Within r2SCAN meta-GGA, Hf2GaN (space group #160) (at 2.5 GPa) is found to have a room-temperature resistivity of 22.5 μΩ·cm.